Simulation summary

r2SCAN meta-GGA predicts that Ce11BiO24 (P2/m, no. 10) has a shear modulus μ of 73 GPa and a Young's modulus of 194 GPa. r2SCAN meta-GGA gives NaBaPd (Pnma, no. 62) a shear modulus μ of 13 GPa and a Young's modulus of 33 GPa.